Simulation summary

r²SCAN+D3(BJ) predicts that the CaZr₄Zn₅(101) surface (P4/mmm, #123) (9.9 Å film) has a surface energy of 2.0 J m-2.
PBEsol predicts that Y4SeS2 (R-3m) has an electronic DOS in a window of about ±0.2 eV centered on the Fermi energy of 0.563 states/eV per atom, an isotropic shear modulus μ (Hill approximation) of 37.90 GPa, an E_Hill of 97.90 GPa, a C11 of 138.4 GPa, a C12 of 32.90 GPa and a C13 of 59.09 GPa.
r2SCAN predicts that the HfZrAg₂(110) surface (P4mm, #99) (12.1 Å film) has an E_vac − E_F of 4.2 eV.
r2SCAN gives a neutral Au vacancy (14-fold site) in BaAu8Cu4 (C2/m) (26-atom cell, from the pure elements) a ΔE_f of 0.5 eV.
SOGGA predicts that CdZnTe2 (Pmc21) has a theoretical minimum vertical band gap of 0.946 eV.
PBEsol gives neutral cobalt on the molybdenum site in MoCo₅PtAl (Amm2, #38) (32-atom cell, from the pure elements) a ΔE_f of 0.4 eV.
HSE06 gives the Sc₆IrCo₅(010) surface (Cmmm, #65) (13.1 Å film) (remark: doubtful: it includes the strain energy of another functional's geometry) a surface energy of 1.7 J m-2.
r²SCAN+rVV10 gives CaMn₂SnO₆ (R3, #146) a maximum local spin moment of 4.065 Bohr magnetons.